DFT results

* NiV2O6 (nickel(II) metavanadate) (C2/m, no. 12), at T = 600 K: r²SCAN+U phonon thermal conductivity in the a direction inside one 100 nm grain 2.6 W m-1 K-1, b-axis lattice thermal conductivity of a single 100 nm grain 3.8 W m-1 K-1, c-axis lattice thermal conductivity of a single 100 nm grain 2.4 W m-1 K-1